Calculated properties

bare Ir(111) surface, surface Ir atom (bonded to 9 Ir, and to O of the adsorbate; 0.1 Å above the adsorbate-free surface's top heavy atom; one of 4 alike) beside the adsorbed product of the step MoO2Cl2 → MoOCl2* + O*, adsorbed at an areal density of 0.98/nm² by r2SCAN ΔSCF on r2SCAN+rVV10 geometries (remark: its lab check passed, but had no case like this; the product may have lower forms) → core-level Ir 4f7/2 binding energy (from the Fermi level, calibrated to one measured line) 60.58 eV, core-level Ir 4f7/2 binding-energy shift (relative to the substrate's own line) -0.23 eV, initial-state part of the Ir 4f7/2 shift (relative to the substrate's own line) -0.23 eV, final-state (screening) part of the Ir 4f7/2 shift (relative to the substrate's own line) 0.00 eV